* a 4-atom Nb cluster on bare GaAs(110), lowest form found, unreacted with the surface: rev-vdW-DF2 (remark: the same calculation in r2SCAN+rVV10 missed its lab check; a much lower form counts as reacted only by a slightly stretched bond; a larger cell may hold a lower, longer shape; rests on an intact structure that is metastable against reacting with the surface; the program warned about an electronic state; a cluster reacted with the surface in this method; the flat form isn't level) Eb = (E_slab + n E_atom − E_cluster/slab)/n 5.82 eV
* Ni_3/TiO₂(110) (rutile, clean surface), most stable configuration found, no reaction with the surface: rev-vdW-DF2 (remark: the same calculation in r2SCAN+rVV10 missed its lab check; the program warned about an electronic state; depends on the slab's thickness) Eb = (E_slab + n E_atom − E_cluster/slab)/n 3.11 eV
* 2-atom Co cluster on Ge(100)-(2×1):H with one H on each dimer atom, lowest-energy configuration found, surface reaction allowed: HSE06+D3(BJ)//r²SCAN+rVV10 (remark: the same calculation in r2SCAN+rVV10 missed its lab check; it reacts with the surface, and a lower structure may well be missing) Eb = (E_slab + n E_atom − E_cluster/slab)/n 2.33 eV
* a 4-atom Bi cluster on monolayer WS2, lowest form found, unreacted with the surface: r²SCAN+rVV10 in VASP (remark: this method missed its lab check) Eb = (E_slab + n E_atom − E_cluster/slab)/n 2.12 eV
* Bi_3/4H-SiC(0001) with each topmost Si atom capped by one H, most stable configuration found, no reaction with the surface: r²SCAN+rVV10 (remark: this method missed its lab check) Eb = (E_slab + n E_atom − E_cluster/slab)/n 1.60 eV
* 5-atom tin nucleus on the clean TiC(100) surface, most stable configuration found, no reaction with the surface: PBEsol (remark: the same calculation in r2SCAN+rVV10 missed its lab check; a larger cell may hold a lower, longer shape; the program warned about an electronic state) Eb = (E_slab + n E_atom − E_cluster/slab)/n 3.99 eV
* 4-atom Pt nanocluster on β-Si₃N₄(101̄0) whose surface holds 4.5 NH₂ and 4.5 NH per nm², most stable configuration found, no reaction with the surface: HSE06+D3(BJ)//r²SCAN+rVV10 (remark: the same calculation in r2SCAN+rVV10 missed its lab check; rests on an intact structure that is metastable against reacting with the surface; the flat form isn't level) Eb = (E_slab + n E_atom − E_cluster/slab)/n 3.77 eV, fragmentation energy into adsorbed clusters of 2 and 2 atoms 3.11 eV
* adsorbed Bi2 cluster on the basal plane of monolayer 1T-SnS₂, most stable configuration found, no reaction with the surface: HSE06+D3(BJ)//r²SCAN+rVV10 (remark: the same calculation in r2SCAN+rVV10 missed its lab check) Eb = (E_slab + n E_atom − E_cluster/slab)/n 1.52 eV
* Sn_3 cluster on Ru(0001) fully covered with H occupying the fcc hollow sites, most stable configuration found, no reaction with the surface: PBEsol (remark: the same calculation in r2SCAN+rVV10 missed its lab check; the program warned about an electronic state; a cluster reacted with the surface in this method) Eb = (E_slab + n E_atom − E_cluster/slab)/n 3.85 eV
* 2-atom Nb cluster on CH₃-covered Si(111) with full coverage of one CH₃ on each top-layer Si atom, most stable configuration found, no reaction with the surface: HSE06+D3(BJ)//r²SCAN+rVV10 (remark: the same calculation in r2SCAN+rVV10 missed its lab check; rests on an intact structure that is metastable against reacting with the surface) Eb = (E_slab + n E_atom − E_cluster/slab)/n 2.10 eV